Q: What does HSE06 at r2SCAN's lattice give for Sc on Mg's site next to interstitial H in MgO in Fm-3m (charge 0, C3v symmetry)?
A: The bond length H-Sc (at the defect) is 1.723 Å.